Calculated properties

Formula, Space group, Method, Remark, Result
Rb6OTe2, "Fm-3m, #225", DFT-r2SCAN, -, hole conductivity effective mass (directional harmonic mean) 0.728 m₀
CsRbSb2STe3, "P1, #1", AM05, doubtful, hole conductivity effective mass (directional harmonic mean) 2.196 m₀
NaLi2VS2Se2, "Cmm2, #35", vdW-DF2, doubtful, hole conductivity effective mass (directional harmonic mean) 2.557 m₀
K2LiInCl6, "P-3m1, #164", r2SCAN+D3(BJ)-ATM, -, hole conductivity effective mass (directional harmonic mean) 1.533 m₀; highest Gamma-point phonon wavenumber of the calculated cell 368.9 cm⁻¹
CaB2O4, Cccm, DFT-r2SCAN, doubtful, hole conductivity effective mass (directional harmonic mean) 1.376 m₀
NaCuAsO4, I-4, PBEsol+U, doubtful, hole conductivity effective mass (directional harmonic mean) 3.030 m₀
Sr3CaO8, "P2, #3", MS2, doubtful, hole conductivity effective mass (directional harmonic mean) 1.692 m₀
LiZn2AlSe4, I-4, DFT-PBEsol, -, hole conductivity effective mass (directional harmonic mean) 0.415 m₀; GH 22.90 GPa; polycrystalline Young's modulus (Hill) 59.98 GPa; elastic stiffness c11 71.59 GPa; elastic stiffness c12 43.52 GPa
SnGeSSe, "R3m, #160", SCAN+rVV10, -, hole conductivity effective mass (directional harmonic mean) 0.227 m₀
MoZrSnSe6, "R3, #146", DFT-HSE06, doubtful: the gap is so narrow that the bands may be inverted, hole conductivity effective mass (directional harmonic mean) 0.976 m₀
BeZn3At8, "C2, #5", r2SCAN+D3(BJ), -, hole conductivity effective mass (directional harmonic mean) 0.529 m₀; highest Gamma-point phonon wavenumber of the calculated cell 388.7 cm⁻¹; ΔE_mix vs. Ibam BeAt2 and Ibam ZnAt2 4.038 meV/atom
Zn2CdHgS3Se, "Pm, #6", vdW-DF3-opt2, -, hole conductivity effective mass (directional harmonic mean) 0.161 m₀; ΔE_mix vs. Pm Cd3HgS3Se and Pm Zn3HgS3Se -5.832 meV/atom
Sr2CaZr3N6, "C2/m, #12", DFT-PBEsol, doubtful: the gap is so narrow that the bands may be inverted, hole conductivity effective mass (directional harmonic mean) 0.404 m₀
Li2CdGeS2Se2, "C2, #5", optB88-vdW, doubtful, hole conductivity effective mass (directional harmonic mean) 0.583 m₀
BeAg2SiSe4, I-4, DFT-PBEsol, -, hole conductivity effective mass (directional harmonic mean) 0.338 m₀; GH 20.10 GPa; polycrystalline Young's modulus (Hill) 54.74 GPa; elastic stiffness c11 91.07 GPa; elastic stiffness c12 58.45 GPa; elastic stiffness c13 55.61 GPa
SrAg2GeS2Se2, "C2, #5", TASK, -, hole conductivity effective mass (directional harmonic mean) 0.419 m₀
Pb2HgS3, C2/m, DFT-r2SCAN, doubtful, hole conductivity effective mass (directional harmonic mean) 0.394 m₀
LiLuPdSn, "F-43m, #216", DFT-r2SCAN, -, hole conductivity effective mass (directional harmonic mean) 0.207 m₀
Cd2Hg3S3Se2, "Imm2, #44", r2SCAN+D3(BJ), doubtful: the gap is so narrow that the bands may be inverted, hole conductivity effective mass (directional harmonic mean) 0.091 m₀
RbY2CsS4, "P-6m2, #187", DFT-PBEsol, -, hole conductivity effective mass (directional harmonic mean) 0.762 m₀; GH 27.62 GPa; polycrystalline Young's modulus (Hill) 69.02 GPa; elastic stiffness c11 83.46 GPa; elastic stiffness c12 28.23 GPa
RbKCa2As2, P4mm, DFT-HSE06, doubtful, hole conductivity effective mass (directional harmonic mean) 1.212 m₀
KIrS2, "R-3m, #166", r2SCAN+D3(BJ)-ATM, -, hole conductivity effective mass (directional harmonic mean) 0.879 m₀
SrCaB4C4, I422, PBEsol+D3, -, hole conductivity effective mass (directional harmonic mean) 0.517 m₀; ΔE_mix vs. I4/mcm CaB2C2 and I4/mcm SrB2C2 13.16 meV/atom
Ca3BiBrCl2, "P4/mmm, #123", DFT-PBEsol, -, hole conductivity effective mass (directional harmonic mean) 0.299 m₀; GH 20.70 GPa; polycrystalline Young's modulus (Hill) 51.28 GPa; elastic stiffness c11 77.52 GPa; elastic stiffness c12 9.16 GPa
AuAlS2, "I-42d, #122", TASK, -, hole conductivity effective mass (directional harmonic mean) 1.127 m₀
Cs3Li3Sb2, R-3m, DFT-r2SCAN, -, hole conductivity effective mass (directional harmonic mean) 1.434 m₀
ZnGa2STe2Se, P1, MS-B86bl, doubtful, hole conductivity effective mass (directional harmonic mean) 0.274 m₀
ScAlWO6, "P-31c, #163", vdW-DF3-opt1, -, hole conductivity effective mass (directional harmonic mean) 0.915 m₀
Ca3PtO4, "I4/mmm, #139", DFT (LDA), doubtful, hole conductivity effective mass (directional harmonic mean) 1.744 m₀
Sc4In3N7, "R3m, #160", r2SCAN+SOC, -, hole conductivity effective mass (directional harmonic mean) 0.431 m₀
La2Pt2IBr, "C2/m, #12", vdW-DF3-opt1, doubtful, hole conductivity effective mass (directional harmonic mean) 0.748 m₀
LiAgGa2Te4, "I-4, #82", DFT-PBEsol, -, hole conductivity effective mass (directional harmonic mean) 0.247 m₀; GH 14.99 GPa; polycrystalline Young's modulus (Hill) 39.74 GPa; highest Gamma-point phonon wavenumber of the calculated cell 327.1 cm⁻¹; ΔE_mix vs. I-42d LiGaTe2 and I-42d AgGaTe2 -0.302 meV/atom; Poisson's ratio νH in the Hill approximation 0.326